Simulation summary

r2SCAN+rVV10 gives the CdSnSb2(1 1 0) surface (space group I-42d) (terminated by CdSnSb2 over CdSnSb2) an azimuthally averaged tensile surface stress of 0.6 N/m.
r2SCAN gives the CaGe(1 1 0) surface (space group Cmcm) (terminated by Ca over Ge) an azimuthally averaged tensile surface stress of 0.6 N/m.